1. bare W(110), tetrakis(dimethylamido)zirconium adsorbed on a full inhibitor layer of bis(dimethylamino)dimethylsilane (bound by SiMe2(NMe2)2 → SiC4H12N* + C2H6N*; 1.3 per nm²), 1.48 nm² cell: transition-state theory on optB88-vdW//r2SCAN+rVV10 (remark: not checked against measurements; with estimated vibrations) E_a(molecular desorption, 250 °C) in the Arrhenius rate law 0.85 eV, log10[k_des,mol (s⁻¹)] at 150 °C 8.8, log10[k_des,mol (s⁻¹)] at 250 °C 10.8, log10[k_des,mol (s⁻¹)] at 350 °C 12.1